PBEsol ΔSCF on r2SCAN+rVV10 geometries predicts that a surface O atom (bonded to 2 H and Hf; donating an H bond to O; 0.2 Å above the adsorbate-free surface's top heavy atom) beside intact adsorbed Mo(CO)6 on OH-terminated m-HfO2(-111) (terminal OH: 2.3 nm⁻², bridging OH: 2.3 nm⁻²) (coverage 0.76 per nm²) (remark: its lab check passed, but had no case like this; a bond of the surface opens) has a BE(O 1s) relative to E_vac of the surface prior to adsorption (single-line experimental calibration) of 539.38 eV and a XPS chemical shift of O 1s from the substrate component of 4.03 eV.

r2SCAN ΔSCF on r2SCAN+rVV10 geometries gives a surface O atom (bonded to 2 Al; 3.7 Å below the adsorbate-free surface's top heavy atom) beside reacted H2O (split into OH (on Al) and H (on O)) on bare a-Al2O3 (coverage 0.90 per nm²) (remark: one small patch, and a learned potential made the glass; other products may be lower) a BE(O 1s) relative to E_vac of the surface prior to adsorption (single-line experimental calibration) of 535.55 eV, a XPS chemical shift of O 1s from the substrate component of -1.32 eV, an initial-state O 1s chemical shift referenced to the substrate signal of -1.27 eV and a final-state contribution to the O 1s core-level shift relative to the substrate peak of -0.05 eV.